Computed values

* Cd2Ge2As3P [C2, #5]: DFT-HSE06 conduction-band effective mass 0.05 mₑ